Formula & Symmetry & Theory & Volume-normalised absorption cross-section of a small spherical particle in water over 400–700 nm [μm²/μm³] & Volume-normalised absorption cross-section of a small spherical particle in water over 700–1350 nm [μm²/μm³] \\
\hline
Mo$_{3}$W$_{2}$Ta$_{3}$ & Immm & DFT (r2SCAN) & 11 & 4.2 \\